Li3Ni2Fe3O8 (space group P4332) by r2SCAN+U => magnetic moment 0.94 μB/atom